Computed values

Calculations on MoOCl4 adsorbed on a full inhibitor layer of bis(dimethylamino)dimethylsilane (bound by SiMe2(NMe2)2 + H* → SiC4H12N* + C2H7N; 2.1 per nm²), less one molecule per cell, on a-SiO<sub>2</sub> slab with 4.1 surface OH per nm² (1.45 nm² surface unit cell, gas-phase pressure of 10 Pa) with transition-state theory on optB88-vdW//r2SCAN+rVV10 (remark: not checked against measurements; one patch of a glass that a learned potential made; the adsorbed precursor is ionized, so this holds only at about one per cell; the reference layer relaxed to a lower form; the slab has a lower form; with estimated vibrations) yield a log10 of the equilibrium fractional coverage by the intact molecule, ignoring reactions (400 °C) of -6.2.